Calculations on a neutral Te-on-Au antisite in K5AuO2Te [P4/mmm] (36-atom cell, from the pure elements) with r2SCAN+D3(BJ) yield a defect formation energy of -0.1 eV. With MACE-MPA-0 (machine-learned potential), we obtain for the (100) surface of Cu$_3$Ni$_8$ [C2/m] (7.5 Å thick film) a surface energy of 2.7 J/m2. With vdW-DF-cx, we obtain for the (10-10) surface of MgAu2Ga [P63/mmc] (11.4 Å film) (remark: doubtful: it includes the strain energy of another functional's geometry) a surface energy of 1.6 J/m2. Calculations on neutral $\mathrm{N_{i}}$ in GaIn$_6$N$_8$Sc [Pm] (32 atoms per supercell) with hybrid DFT (HSE06) yield a largest shift of a host atom of 0.641 Å. Calculations on the (11$\bar{2}$0) surface of K$_6$O$_2$Se [P$\bar{3}$1m] (13.8 Å thick film) with DFT (PBEsol) yield an ionization energy of 2.1 eV. With DFT (r2SCAN), we obtain for the (100) surface of Al$_2$As$_3$In [Pmn2$_1$] (8.2 Å thick film) a surface energy of 0.7 J/m2. With PET-OMat-S (machine-learned potential), we obtain for HfN$_2$Zr [P321] a transverse speed of sound in a polycrystal of 3.450 km/s and an elastic Debye temperature of 486.7 K. Calculations on IrNi5 [Cm] with PET-OMat-S (machine-learned potential) yield a lowest optical phonon at the zone centre (negative if imaginary) of 106.6 cm⁻¹. Calculations on the (010) surface of LiP [P2$_1$/c] (12.3 Å thick film) with HLE17 yield an ionization energy of 5.1 eV. With DFT (LDA), we obtain for $\mathrm{Br_{S}}$ (next to 1 Ag, 1 In and 2 Sb) in AgInS$_4$Sb [Imma] (site fraction 1/16) a density of states within about 0.4 eV of the Fermi level of 0.301 states/eV per atom. Calculations on a neutral Ba vacancy in BaCuAs [P63/mmc] (24-atom cell) with DFT (PBEsol) (remark: doubtful) yield a density of states within about 0.4 eV of the Fermi level of 0.362 states/eV per atom. With DFT (PBEsol), we obtain for $\mathrm{Zr_{V}}$ (site 2 of 2) in O$_{11}$SrTa$_2$V$_2$ [Cm] (site fraction 1/4) a net spin moment of the cell of 1 μB and a largest spin moment on one atom of 0.529 μB. Calculations on NbNiSi [Pnma] with DFT (PBEsol) yield an elastic Debye temperature of 525.1 K. With DFT (r2SCAN), we obtain for $\mathrm{P_{O}}$ (next to 1 Ge and 1 Hf) in Ge$_2$HfO$_9$Sr$_3$ [P$\bar{3}$m1] (site fraction 1/27) a net spin moment of the cell of 1 μB and a largest spin moment on one atom of 0.380 μB. With DFT (r2SCAN), we obtain for $\mathrm{Ga_{Au}}$ in AuFe$_2$Rh [P4/mmm] (site fraction 1/8) a lattice constant a of 3.845 Å, a lattice constant c of 3.770 Å, a mean distance from the doped site to its 12 nearest neighbours of 2.670 Å and a change in volume per atom of -0.810 %. With PET-OMat-S (machine-learned potential), we obtain for Sc2MoMn [P4mm] an elastic constant C44 of 46.66 GPa, a Poisson's ratio (Hill average) of 0.262, a longitudinal speed of sound in a polycrystal of 5.140 km/s, a transverse speed of sound in a polycrystal of 2.920 km/s and an elastic Debye temperature of 367.2 K. With hybrid DFT (HSE06), we obtain for a thin (10$\bar{1}$0)-oriented layer of AuIr$_2$Mg$_3$Y$_3$ (around 13 Å in thickness, indices relative to the ordered structure's axes) a work function of 2.9 eV. With SG4, we obtain for C$_2$NO$_3$Ti$_6$ [C2/m] a density of states within about 0.4 eV of the Fermi level of 0.410 states/eV per atom. With hybrid DFT (HSE06), we obtain for Ba2CaAlGaP4 [Cm] a computed band gap of 1.0 eV. With TM, we obtain for the (11$\bar{2}$0) surface of Be$_2$Hf [P6/mmm] (7.5 Å thick film) a density of states within about 0.2 eV of the Fermi level of 0.969 states/eV per atom. Calculations on neutral $\mathrm{V_{N}}$ (site 2 of 2) in C$_2$N$_3$Ti$_8$ [C2/m] (26 atoms per supercell) with hybrid DFT (HSE06) yield a density of states within about 0.4 eV of the Fermi level of 0.428 states/eV per atom. With SCAN+rVV10, we obtain for Sb substituting for Sn in MgRuIrSn [F-43m] (25% Sb) a density of states within about 0.4 eV of the Fermi level of 0.253 states/eV per atom. With r2SCAN+D3(BJ), we obtain for Au$_3$Br$_2$ClTe$_6$ [P1] an energy of formation of -0.3 eV/atom. With DFT (PBEsol), we obtain for MgGaAlO4 [Imma] a volume of 10 Å³/atom. With DFT (PBEsol), we obtain for $\mathrm{Ag_{Ge}}$ in chalcopyrite-type GeP$_2$Zn (site fraction 1/8) (remark: doubtful: the moment doesn't fit the electron count, so bands are partly filled on this k-mesh) a net spin moment of the cell of 0.606 μB and a largest spin moment on one atom of 0.043 μB. Calculations on BaOSb$_2$Sr$_3$ [I4mm] with DFT (PBEsol) yield a bulk modulus of 40 GPa. Calculations on the (101) surface of Ga$_4$Rh$_5$Ti [P4/mmm] (11.5 Å thick film) with DFT (r2SCAN) yield a work function of 4.2 eV. Calculations on Co substituting for Cr in Tl2Cr2PbO8 [R-3m] (1 in 4) with r2SCAN+rVV10 yield a net spin moment of the cell of 1 μB and a largest spin moment on one atom of 0.422 μB. Calculations on Sr2AuIn7 [P4mm] with BEEF-vdW yield a density of states within about 0.4 eV of the Fermi level of 0.324 states/eV per atom. With PET-MAD-S 1.6 (machine-learned potential), we obtain for $\mathrm{Ga_{Sn}}$ (site 6 of 7) in Ge$_2$Si$_5$Sn$_7$ [Imm2] (site fraction 1/14) a substitution energy of -0.3 eV. Calculations on the (101) surface of AgSc$_4$Zr [P4/mmm] (9.3 Å thick film) with optB86b-vdW yield a density of states within about 0.2 eV of the Fermi level of 1.538 states/eV per atom. Calculations on BaCu$_2$Ir$_8$Sb$_6$Sr$_3$ [Fmm2] with PET-OMat-S (machine-learned potential) yield a shear modulus (Hill average) of 37.68 GPa, a Young's modulus (Hill average) of 101.4 GPa, a highest zone-centre vibration of the computed cell of 212.8 cm⁻¹, an energy of mixing from Sr2Ir4CuSb3 and Ba2Ir4CuSb3 in the P-4m2 structure of 1.525 meV/atom, a Poisson's ratio (Hill average) of 0.346 and a longitudinal speed of sound in a polycrystal of 3.858 km/s.